First-principles data

Task: estimate the OFR2 result for L12 MgPt3.
Answer: density of states within about 0.4 eV of the Fermi energy 0.764 states/eV per atom

Task: estimate the DFT (LDA) result for hexagonal Ni6CuIn5 (P-6m2).
Answer: density of states within about 0.4 eV of the Fermi energy 0.585 states/eV per atom

Q: What does DFT-r2SCAN give for a neutral Zr vacancy (site 2 of 2) in Zr2TaC2 (C2/c) (30-atom cell)?
A: The density of states within about 0.4 eV of the Fermi energy is 0.406 states/eV per atom.

Q: What does DFT-r2SCAN give for neutral palladium on the silicon site (PdSi) in monoclinic Ti8PdSi2Sb4 (C2) (30-atom cell)?
A: The density of states within about 0.4 eV of the Fermi energy is 0.845 states/eV per atom.

Task: estimate the DFT-r2SCAN result for a neutral N vacancy (site 1 of 4) in TaNb7N4 (P3m1) (48-atom cell).
Answer: density of states within about 0.4 eV of the Fermi energy 0.489 states/eV per atom

Task: estimate the rVV10 result for Ca substituting for Ti in 1T-TiSe2 (P-3m1) (1 in 9).
Answer: density of states within about 0.4 eV of the Fermi energy 0.325 states/eV per atom

Task: estimate the r²SCAN+D3(BJ) result for orthorhombic TaMoS2Se2 (Pmc2_1).
Answer: density of states within about 0.4 eV of the Fermi energy 0.456 states/eV per atom

Task: estimate the DFT-HSE06 result for an arsenic substitutional on silicon (AsSi) (next to 6 Si) in rhombohedral ordered Ge0.125Si0.875 (R-3m) (1 in 28).
Answer: density of states within about 0.4 eV of the Fermi energy 0.363 states/eV per atom

Task: estimate the DFT-HSE06 result for an indium substitutional on silicon (InSi) in trigonal La3CuAl3Si2 (P31m) (1 in 6).
Answer: density of states within about 0.4 eV of the Fermi energy 0.347 states/eV per atom

Q: What does BEEF-vdW give for a phosphorus substitutional on carbon (PC) in tetragonal HfNb2CN2 (I4mm) (1 in 5)?
A: The density of states within about 0.4 eV of the Fermi energy is 0.296 states/eV per atom.

Task: estimate the HISS result for tetragonal Zr8Zn7Cu (I4/mmm) (close pair).
Answer: density of states within about 0.4 eV of the Fermi energy 0.443 states/eV per atom

Task: estimate the DFT-HSE06 result for a boron substitutional on nitrogen (BN) (site 1 of 5) in triclinic Ti2Nb4CN5 (P1) (1 in 15).
Answer: density of states within about 0.4 eV of the Fermi energy 0.321 states/eV per atom

Q: What does DFT (LDA) give for a cobalt substitutional on chromium (CoCr) in cubic ScMoCr4 (F-43m) (25% Co)?
A: The density of states within about 0.4 eV of the Fermi energy is 1.168 states/eV per atom.

Task: estimate the DFT-PBEsol result for a magnesium substitutional on indium (MgIn) in trigonal LaNiIn (P31m) (1 in 9).
Answer: density of states within about 0.4 eV of the Fermi energy 0.721 states/eV per atom

Task: estimate the N12 result for a cobalt substitutional on nickel (CoNi) (next to 9 Ni and 3 Pd) in rhombohedral PtPdNi2 (R-3m) (6.25% Co).
Answer: density of states within about 0.4 eV of the Fermi energy 1.513 states/eV per atom, electron spin polarization in an energy window around EF -42.51 %, net spin magnetic moment per cell 13.27 Bohr magnetons and maximum atom-resolved spin moment 1.831 Bohr magnetons

Q: What does DFT-PBEsol give for Lu substituting for U in UV2 (Fd-3m) (1 in 8)?
A: The density of states within about 0.4 eV of the Fermi energy is 1.777 states/eV per atom.

Task: estimate the DFT-HSE06 result for a vanadium substitutional on germanium in tetragonal Hf3Ge2 (P4/mbm) (1 in 12).
Answer: density of states within about 0.4 eV of the Fermi energy 0.465 states/eV per atom

Q: What does optPBE-vdW give for a vanadium substitutional on tantalum in rhombohedral Ta2CrMn3 (R-3m) (1 in 8)?
A: The density of states within about 0.4 eV of the Fermi energy is 1.252 states/eV per atom, the electron spin polarization in an energy window around EF is 10.51 %, the net spin magnetic moment per cell is 12.1 Bohr magnetons and the maximum atom-resolved spin moment is 1.178 Bohr magnetons.

Task: estimate the DFT-PBEsol result for a neutral Y vacancy in YMn2Ge2 (I4/mmm) (25-atom cell).
Answer: density of states within about 0.4 eV of the Fermi energy 0.661 states/eV per atom, electron spin polarization in an energy window around EF -17.56 %, net spin magnetic moment per cell 19.88 Bohr magnetons and maximum atom-resolved spin moment 2.140 Bohr magnetons

Task: estimate the r²SCAN+SOC result for a strontium substitutional on calcium (SrCa) in rhombohedral Ca2Pd3Bi (R-3m) (6.25% Sr).
Answer: density of states within about 0.4 eV of the Fermi energy 0.440 states/eV per atom

Q: What does DFT-HSE06 give for neutral platinum on the indium site (PtIn) in hexagonal Pt3In (P6_3/mmc) (24-atom cell)?
A: The density of states within about 0.4 eV of the Fermi energy is 0.744 states/eV per atom.

Task: estimate the DFT-PBEsol result for tetragonal TiIrGa5 (P4/mmm).
Answer: density of states within about 0.4 eV of the Fermi energy 0.467 states/eV per atom

Q: What does DFT (LDA) give for a neutral missing boron atom (VB) in tetragonal Be4B (tetraberyllium boride) (P4/nmm) (40-atom cell)?
A: The density of states within about 0.4 eV of the Fermi energy is 0.128 states/eV per atom.

Task: estimate the DFT-HSE06 result for neutral yttrium on the magnesium site (YMg) (site 2 of 2) in tetragonal CaMg6Y (P4/mmm) (32-atom cell).
Answer: density of states within about 0.4 eV of the Fermi energy 0.561 states/eV per atom